DFT results

PBEsol gives CsKPb2Cl6 [P4/mmm] a CBM effective mass of 0.26 mₑ. PBEsol predicts that a sheet of AlIn4GaTe3Se3 (-0.75% biaxial strain in its plane) has a CBM effective mass of 0.15 mₑ. r2SCAN predicts that a sheet of Sn3S2Se4 (+1.6% biaxial strain in its plane) (remark: doubtful) has a CBM effective mass of 0.35 mₑ. PBE predicts that CrMoO6 [P21/m] has a CBM effective mass of 1.76 mₑ. PBEsol gives cubic caesium lead bromide [Pm-3m] a CBM effective mass of 0.19 mₑ. r2SCAN gives LaScAlN3 [P3m1] a CBM effective mass of 0.33 mₑ. r2SCAN predicts that ZrTi3O8 [P-4m2] (at 16 GPa) has a CBM effective mass of 0.64 mₑ. PW91 gives ordered SrHf0.5Zr0.5O3 [I4/m] a CBM effective mass of 0.65 mₑ. PBE predicts that a two-dimensional crystal of yttrium trichloride (-0.75% equibiaxial in-plane strain) (remark: doubtful) has a CBM effective mass of 2.35 mₑ. GLLB-SC predicts that W3MoSe6Te2 [P3m1] (-1.5% biaxial strain in the (0001) plane) has a CBM effective mass of 0.49 mₑ. GLLB-SC gives Sc2Ge2S5 [P-3m1] a CBM effective mass of 0.41 mₑ. PBE gives ordered PbZr0.5Ti0.5O3 [Pmm2] (ε_biax = -2.25% in the (100) plane) (remark: doubtful) a CBM effective mass of 0.31 mₑ. GLLB-SC gives ordered GeS0.5Se0.25Te0.25 [Pm] (ε_biax = +3% in the (001) plane) a CBM effective mass of 0.30 mₑ. optB88-vdW predicts that WMoTe4 [P-6m2] (+1.5% biaxial strain in the (0001) plane) has a CBM effective mass of 0.81 mₑ. PBEsol predicts that cubic perovskite barium metatitanate (uniaxial [110] strain of -3.6%) has a CBM effective mass of 0.55 mₑ. Experimentally, unstrained BaTiO3 (P4mm) has an electron mass of 6.5 m_e. r2SCAN predicts that GeTiO4 [P312] (-0.5% biaxial strain in the (0001) plane) has a CBM effective mass of 1.91 mₑ. GFN1-xTB (tight binding) predicts that ordered Sn0.2Si0.8C [P3m1] (ε_biax = -0.75% in the (0001) plane) has a CBM effective mass of 0.59 mₑ. WC gives NaBiHf2O6 [P4/mmm] a CBM effective mass of 0.42 mₑ. PBEsol gives K5AgS3 [P-62m] a CBM effective mass of 0.31 mₑ. PBE gives GaScO3 [P3m1] a CBM effective mass of 0.39 mₑ. r2SCAN gives ordered Sc0.5In0.5N [R-3m] a CBM effective mass of 0.47 mₑ. PBE predicts that InGaAlSb3 [Cm] has a CBM effective mass of 0.03 mₑ. BLYP+D3 gives InAlO3 [R3c] (ε_biax = -0.5% in the (11-20) plane) a CBM effective mass of 0.31 mₑ. PBE predicts that ordered HfGe0.5Si0.5O4 [I-4] has a CBM effective mass of 1.22 mₑ.